When the reaction CCHCHCHC* → CHCHCHC* + C* on Ru(0001) precovered with 3.9 N per nm² (1.02 nm² cell) is calculated with rev-vdW-DF2 (remark: this method missed its lab check on clean surfaces' barriers; the layer rearranges into a higher form than its reference, and a lower one may exist; the search may have missed a lower arrangement of the layer), the activation barrier from the adsorbed reactant is 1.86 eV, the reverse activation barrier from the separately adsorbed products is 0.77 eV and the energy of the transition state less that on the clean surface, both relative to the gas is 1.16 eV.
When molecularly adsorbed H(acac) on Cu(111) (Hacac: acetylacetone (enol)) is calculated with detailed balance with unit sticking on optB88-vdW//rev-vdW-DF2 (remark: the same calculation in rev-vdW-DF2 missed its lab check on binding energies), the log10 of the desorption rate constant in s⁻¹ (200 °C) is 9.2, the log10 of the desorption rate constant in s⁻¹ (300 °C) is 10.4 and the log10 of the desorption rate constant in s⁻¹ (400 °C) is 11.2.
We ran RPBE + defect scattering theory on N at an interstitial site in titanium disilicide [Fddd] (lattice parameters ordered a < b < c) (remark: not checked against measurements) and found that its residual resistivity in the dilute limit (averaged over directions) is 13.0 μΩ cm per at.%.
We ran r2SCAN meta-GGA on an O atom (bonded to 4 In; 2.90 Å from the defect) at an O vacancy (charge +2; the missing O was bonded to 4 In; nearest metals In at 1.9 Å, In at 2.3 Å, In at 2.6 Å, In at 2.8 Å and In at 3.0 Å) in amorphous In2O3 (remark: such values missed their lab check; a learned potential made the glass) and found that its quadrupole coupling C_Q of ¹⁷O is -1.06 MHz and its field-gradient asymmetry η is 0.86.
We ran HSE06 on r2SCAN geometries on an O atom (bonded to 1 Ga and 2 Zn; to 2 Ga and 2 Zn without the defect; 2.00 Å from the defect) at an O vacancy holding one H (charge +1; as H on metal; the missing O was bonded to 1 In, 1 Ga and 2 Zn; nearest metals Ga at 2.0 Å, Zn at 2.2 Å, Zn at 2.4 Å, In at 3.0 Å and Ga at 3.1 Å) in amorphous InGaZnO4 (a-InGaZnO4) (remark: such values missed their lab check; a learned potential made the glass) and found that its quadrupole coupling C_Q of ¹⁷O is 5.43 MHz.
When tetragonal P42/nmc ZrO2 with Ce substituting 6.25% of the cations (film constrained in plane to the (001) net of the polar phase, biaxially strained by 0%, own lowest-energy orientation, alloy modeled by one Zr30Ce2O64 SQS) is calculated with HSE06 on r2SCAN+rVV10 geometries (remark: not checked against measurements), the highest filled level relative to the polar Pca21 film's (aligned at the anions) is -0.21 eV and the lowest empty level relative to the polar Pca21 film's (aligned at the anions) is 0.08 eV.
When gaseous GaF2Cl (name: chlorodifluorogallium) is calculated with CCSD(T)//ωB97X-D3(BJ) (remark: not checked against measurements), the adiabatic ionization energy is 12.26 eV, the vertical electron affinity is 0.55 eV, the adiabatic electron affinity is 1.79 eV and the anion vertical detachment energy is 3.21 eV.
When the reaction C2H5S2* + H* → ethanedithiol at a full inhibitor layer of 1,2-ethanedithiol (bound by ethanedithiol + NH2* → C2H5S2* + NH3; 3.4 per nm²) on amorphous Si3N4 with 4.3 NH2 and 4.3 NH per nm² (1.16 nm² cell) is calculated with transition-state theory on optB88-vdW//r2SCAN+rVV10 (remark: r2SCAN+rVV10 missed its lab check on layers' densities and losses; a lower path may exist; its edge-sharing tetrahedra may be unusually reactive; one patch of a glass that a learned potential made; the adsorbed product is no minimum; the products lie above the transition state; the reference surface relaxed to a lower form; the slab has a lower form; with estimated vibrations), the log10 of the net rate per site in s⁻¹, ignoring competing reactions (150 °C) is -22.3, the log10 of the net rate per site in s⁻¹, ignoring competing reactions (250 °C) is -14.7, the log10 of the net rate per site in s⁻¹, ignoring competing reactions (350 °C) is -9.6 and the log10 of the net rate per site in s⁻¹, ignoring competing reactions (450 °C) is -5.9.
We ran transition-state theory on rev-vdW-DF2//r2SCAN+rVV10 on bis(cyclopentadienyl)ruthenium adsorbed on TiN(111) fully covered by F atoms sitting where the next N layer would be (0.93 nm² supercell, gas pressure 10 Pa) (remark: not checked against measurements) and found that its log10 of the equilibrium fractional coverage by the intact molecule, ignoring reactions (250 °C) is -9.1.
We ran PBEsol ΔSCF on r2SCAN+rVV10 geometries on an O atom (in ClMoO2; bonded to Mo; accepting an H bond from N) of the adsorbed product of the step N-H* + MoO2Cl2 → N-MoO2Cl* + HCl on (10-10)-oriented GaN whose outermost Ga atoms each carry one NH2 and whose outermost N atoms each carry one H (coverage 1.01 × 10¹⁴ cm⁻²) (remark: not checked against measurements; the product may have lower forms) and found that its core-level O 1s binding-energy shift (relative to O bonded to Mo in gaseous MoO2Cl2) is -4.11 eV.
We ran r2SCAN+rVV10 on the reaction BuPO3H2 → O2P(OH)Bu* + H* (by O-H scission, opening one of the surface's Si-Si bonds; BuPO3H2 = butylphosphonic acid) on Si(100)-(2×1), with one H on each dimer atom (1.18 nm² cell) and found that its length of the new H-Si bond in the product is 1.48 Å and its length of the new O-Si bond in the product is 1.67 Å.
When the aqueous cleavage of the Si-O bond of Si(CH3)-O at a corner of the cage Si4O6, whose other corners bear H (a cluster model of a low-k organosilicate) by F⁻ (3 additional explicit H₂O, etchant at 1 mol L⁻¹, associative reaction path) is calculated with ωB97M-V/SMD//B3LYP-D4 (remark: this method missed its lab check), the Gibbs energy of the reactant complex relative to the separated reactants (25 °C) is 40.8 kJ/mol, the Gibbs energy of the first transition state relative to the separated reactants (Si-F forms, 25 °C) is 42.0 kJ/mol, the Gibbs energy of the intermediate relative to the separated reactants (adduct, 25 °C) is 24.2 kJ/mol, the Gibbs energy of the second transition state relative to the separated reactants (Si-O breaks, 25 °C) is 34.8 kJ/mol and the Gibbs energy of the product complex relative to the separated reactants (25 °C) is -26.4 kJ/mol.
We ran PBE0-D3(BJ)//ωB97X-D3(BJ) on the reactant complex of the gas-phase oxidative addition Ir(C2H4)Cp + HI → IrH(C2H4)CpI (spin singlet) (remark: not checked against measurements) and found that its enthalpy at 298 K relative to the separated reactants is -83.4 kJ/mol.
When ZrGa [I4_1/amd] (DFT-r2SCAN optimised crystal structure) is calculated with HSE06 + Boltzmann transport with a constant mean free path (remark: the same calculation in r2SCAN missed its lab check; the mean Hall coefficient's sign depends on the scattering that is assumed; so anisotropic that a polycrystal's value can lie far from the mean), the apparent carrier density from the size of the mean Hall coefficient at 295 K is 58.1 ×10²² cm⁻³ and the Hall mobility at 295 K per nm of mean free path is 0.0538 cm²/(V s).
We ran transition-state theory on r2SCAN+rVV10 on Mo(CO)6 adsorbed on a full inhibitor layer of hexanethiol (bound by HexSH → C6H13* + S* + ½ H2; 2.6 per nm²) on clean Mo(110) (supercell area of 1.54 nm²) (remark: not checked against measurements; with estimated vibrations) and found that its Arrhenius activation energy of molecular desorption (250 °C) is 0.50 eV, its log10 of the prefactor of molecular desorption in s⁻¹ (250 °C) is 16.4, its log10 of the rate constant of molecular desorption in s⁻¹ (150 °C) is 10.4, its log10 of the rate constant of molecular desorption in s⁻¹ (250 °C) is 11.6 and its log10 of the rate constant of molecular desorption in s⁻¹ (350 °C) is 12.4.
We ran PW6B95-D3(BJ)//ωB97X-D3(BJ) on the reactant complex of the gas-phase reaction HfCpCl3 + SiH(NH2)3 → HfHCpCl2 + SiCl(NH2)3 (singlet; second reactant: a molecular model of a hydride on nitride; surface modeled: silicon nitride) (remark: not checked against measurements) and found that its enthalpy at 298 K relative to the separated reactants is -76.0 kJ/mol.
When Fe at an interstitial site in alpha-quartz silicon(IV) oxide (spin magnetic moments of 3 and 4 μB in charge states +1 and 0, respectively, metastable in charge state +1) is calculated with HISS + one-dimensional multiphonon theory with HSE06 coupling (remark: the carrier changes its orbital on the way; one vibration describes it poorly; from an extrapolated curve; other routes probably dominate; such values missed their lab check badly, and real capture can be far faster), the direct multiphonon capture cross-section at 300 K (electron capture at charge +1) is 2.3e-16 cm².
When Y incorporated on the Al sublattice paired with O incorporated on the N sublattice in aluminium nitride (most stable configuration of each charge state) is calculated with HSE06 hybrid DFT (remark: not checked against measurements), the lowest principal value of the elastic dipole (positive if it expands the crystal) (charge +1, Fermi level at the valence band top) is 11.1 eV, the middle principal value of the elastic dipole (positive if it expands the crystal) (charge +1, Fermi level at the valence band top) is 13.8 eV and the highest principal value of the elastic dipole (positive if it expands the crystal) (charge +1, Fermi level at the valence band top) is 17.5 eV.
We ran rev-vdW-DF2 on the dissociation of Ta(NH2)Cl2* into Ta(NH2)Cl* and Cl* on N-terminated ε-TaN(10-11) (remark: this method missed its lab check) and found that its activation barrier from the adsorbed reactant is 0.15 eV.
We ran DFT-LDA on Li/Hf co-substituted wurtzite AlN with cation-site fractions of 2.08% Li and 4.17% Hf (fully relaxed Al45Hf2LiN48 supercell, one special quasi-random structure) (remark: not checked against measurements) and found that its lattice constant a is 3.113 Å and its lattice constant c is 4.949 Å.
When Rh incorporated on the Hf sublattice in monoclinic hafnium(IV) oxide [P2_1/c] (most stable configuration of each charge state) is calculated with HSE06 hybrid DFT (remark: not checked against measurements), the change in formation energy at a hydrostatic volume change of -1.5% (charge -1, Fermi level at the valence band top) is 7 meV, the change in formation energy at a hydrostatic volume change of +1.5% (charge -1, Fermi level at the valence band top) is 16 meV, the change in formation energy at -2% biaxial strain in the (001) plane (charge -1, Fermi level at the valence band top) is -66 meV, the change in formation energy at +2% biaxial strain in the (001) plane (charge -1, Fermi level at the valence band top) is 75 meV, the change in formation energy at -1% strain under uniaxial stress along [100] (charge -1, Fermi level at the valence band top) is 43 meV and the change in formation energy at +1% strain under uniaxial stress along [100] (charge -1, Fermi level at the valence band top) is -40 meV.
When an O atom (bonded to 1 In, 1 Ga and 1 Zn; 2.43 Å from the defect) at interstitial H (charge -1; as a hydroxyl; nearest metals Zn at 2.3 Å, Zn at 2.5 Å, In at 2.5 Å, In at 2.8 Å and Ga at 3.0 Å) in amorphous mixed oxide of indium, gallium and zinc in the atomic proportions 3:1:1 is calculated with LAK on r2SCAN geometries (remark: such values missed their lab check; a learned potential made the glass; metals trap two of the electrons, and in HSE06 such forms are almost never as stable as charge +1; includes a lasting rearrangement of the glass), the quadrupole coupling C_Q of ¹⁷O is -3.56 MHz.
When SiH3SiHSiH3 adsorbed on the Si-terminated CoSi2(111) surface precovered with 16.1 Si atoms/nm² (A = 1.12 nm²) is calculated with RPBE//rev-vdW-DF2 (remark: the same calculation in rev-vdW-DF2 missed its lab check on clean surfaces), the formation energy (against SiH4(g) and H2(g)) is -0.09 eV.
We ran TASK on an O vacancy close to the interface between Al2O3 and 4H-SiC(0001) (Al2O3/4H-SiC interface #1 (Si-face, (0001)), 5.9 Å on the amorphous Al2O3 side, bonded to 3 Al) (remark: one site in one model; a metastable level in HSE06; includes a wider rearrangement of the stack; not converged with the cell's size; a lower structure may be missing; the same calculation in HSE06 missed its lab check) and found that its transition level above valence band of 4H-SiC (+2/+1) is 2.40 eV.